Calculated properties

compound & space group & case & theory & result \\
\hline
Ni5O7 & C2/m, no. 12 & temperature: 300 & Boltzmann equation in r²SCAN+U & r2SCAN+U average phonon linewidth-to-frequency ratio at 300 K 1.0 %; κC/(κP + κC) at T = 300 K (r2SCAN+U phonon BTE) 2.22 % \\
O7W2Zr2 & Fd-3m, no. 227 & temperature: 300 & Boltzmann equation in r²SCAN+U & r2SCAN+U average phonon linewidth-to-frequency ratio at 300 K 4.1 %; κC/(κP + κC) at T = 300 K (r2SCAN+U phonon BTE) 16.11 % \\
Pm7Mn9O28 & Cm & temperature: 300 & Boltzmann equation in r²SCAN+U & r2SCAN+U average phonon linewidth-to-frequency ratio at 300 K 4.5 %; κC/(κP + κC) at T = 300 K (r2SCAN+U phonon BTE) 38.76 % \\
CoCsMn2O6 & C2/m, no. 12 & temperature: 300 & Boltzmann equation in r²SCAN+U & r2SCAN+U average phonon linewidth-to-frequency ratio at 300 K 0.7 %; κC/(κP + κC) at T = 300 K (r2SCAN+U phonon BTE) 0.91 % \\
KO10Ti2TlV2 & Pna21, no. 33 & temperature: 300 & Boltzmann equation in r²SCAN+U & r2SCAN+U average phonon linewidth-to-frequency ratio at 300 K 4.4 %; off-diagonal share of the phonon thermal conductivity at 300 K (Hubbard-corrected r2SCAN) 65 % \\
Ni11O12 & P3112, no. 151 & temperature: 300 & Boltzmann equation in r²SCAN+U & r2SCAN+U average phonon linewidth-to-frequency ratio at 300 K 1.6 % \\
Co3La5NbO13 & P21, no. 4 & temperature: 300 & Boltzmann equation in r²SCAN+U & r2SCAN+U average phonon linewidth-to-frequency ratio at 300 K 3.5 %; κC/(κP + κC) at T = 300 K (r2SCAN+U phonon BTE) 27.85 % \\
HfO4V & Pca21, no. 29 & temperature: 300 & Boltzmann equation in r²SCAN+U & r2SCAN+U average phonon linewidth-to-frequency ratio at 300 K 2.2 %; κC/(κP + κC) at T = 300 K (r2SCAN+U phonon BTE) 19.00 % \\
Ti4V2O11 & P-1 & temperature: 300 & Boltzmann equation in r²SCAN+U & r2SCAN+U average phonon linewidth-to-frequency ratio at 300 K 3.6 %; κC/(κP + κC) at T = 300 K (r2SCAN+U phonon BTE) 27.60 % \\
Ni3O8Se2Zn & R-3m, no. 166 & temperature: 300 & Boltzmann equation in r²SCAN+U & r2SCAN+U average phonon linewidth-to-frequency ratio at 300 K 1.9 %; κC/(κP + κC) at T = 300 K (r2SCAN+U phonon BTE) 3.96 % \\
CrO8RbTiV2 & Cm, no. 8 & temperature: 300 & Boltzmann equation in r²SCAN+U & r2SCAN+U average phonon linewidth-to-frequency ratio at 300 K 2.9 %; κC/(κP + κC) at T = 300 K (r2SCAN+U phonon BTE) 6.12 % \\
F4FeMg & Cmmm, no. 65 & temperature: 300 & Boltzmann equation in r²SCAN+U & r2SCAN+U average phonon linewidth-to-frequency ratio at 300 K 2.3 %; κC/(κP + κC) at T = 300 K (r2SCAN+U phonon BTE) 4.15 % \\
CoKMn2O6 & P-31m, no. 162 & temperature: 300 & Boltzmann equation in r²SCAN+U & r2SCAN+U average phonon linewidth-to-frequency ratio at 300 K 0.7 %; κC/(κP + κC) at T = 300 K (r2SCAN+U phonon BTE) 0.81 % \\
Mg8Ni5O14 & P-1, no. 2 & temperature: 300 & Boltzmann equation in r²SCAN+U & r2SCAN+U average phonon linewidth-to-frequency ratio at 300 K 1.2 %; κC/(κP + κC) at T = 300 K (r2SCAN+U phonon BTE) 7.17 % \\
NdCr19O48 & R3 & - & Boltzmann equation in r²SCAN+U & r2SCAN+U average phonon linewidth-to-frequency ratio at 300 K 7.2 % \\
CoMn2O6Rb & P-31m, no. 162 & temperature: 300 & Boltzmann equation in r²SCAN+U & r2SCAN+U average phonon linewidth-to-frequency ratio at 300 K 0.7 %; κC/(κP + κC) at T = 300 K (r2SCAN+U phonon BTE) 1.19 % \\
Cr3CsNi2O12Tl & P213, no. 198 & temperature: 300 & Boltzmann equation in r²SCAN+U & r2SCAN+U average phonon linewidth-to-frequency ratio at 300 K 8.1 % \\
Fe2Al2As2O9 & Pbam & temperature: 300 & Boltzmann equation in r²SCAN+U & r2SCAN+U average phonon linewidth-to-frequency ratio at 300 K 1.6 %; κC/(κP + κC) at T = 300 K (r2SCAN+U phonon BTE) 6.00 % \\